Calculated properties

TiSiO4 in P-6m2, +3% uniaxial strain along [1-100], other dimensions held | HSEsol | calculated band-gap energy 5.54 eV
ScNbH2 in Pmmm, +0.8% uniaxial strain along [100] | r2SCAN | calculated band-gap energy 0.00 eV